According to DFT (r2SCAN), a (22-1) slab of monoclinic Ta11WSi24 in #5 has a surface energy of 2.28 J/m2. According to r2SCAN+U+rVV10, a (010) slab of orthorhombic KMnPO4·H2O in #31 has a surface energy of 0.55 J/m2. According to r2SCAN+rVV10, a (0001) slab of rhombohedral CuGeAsTe in #160 has a surface energy of 0.59 J/m2. According to DFT (r2SCAN), a (133) slab of orthorhombic Fe2Pd6Cu in #69 has a surface energy of 1.61 J/m2. At the DFT (r2SCAN) level, a (011) slab of orthorhombic BaSr7Cu16Si8Se32 in #23 shows a surface energy of 0.39 J/m2. According to DFT (r2SCAN), a (10-1) slab of monoclinic Mg7HgCd16S24 in #6 has a surface energy of 0.47 J/m2. According to r2SCAN+rVV10, a (001) slab of monoclinic Sc5Te8 in #12 has a surface energy of 0.59 J/m2. At the DFT (r2SCAN) level, a (-135) slab of triclinic Zn8In7BP8S8 in #1 shows a surface energy of 0.60 J/m2.